Q: What does r²SCAN+rVV10 give for a Si atom (in C4H11O3Si; bonded to 3 O, and to O of the surface) of the adsorbed product of the step O-Si(OEt)3* + H2O → O-Si(OH)(OEt)2* + EtOH (earlier: Si(OEt)4 binds at O-H and loses OEt as EtOH) on non-crystalline SiO$_{2}$ carrying 4.1 OH per nm² of surface (at a coverage of 0.69/nm²) (remark: one small patch, and a learned potential made the glass; the surface is metastable, as it has a lower form; the product may have lower forms)?
A: The min. Si-O bond distance is 1.61 angstrom, the Si-O bond length (max) is 1.64 angstrom, the Si–O bond length to the surface is 1.64 angstrom and the z coordinate relative to the highest non-hydrogen atom of the slab without adsorbate is 0.7 angstrom.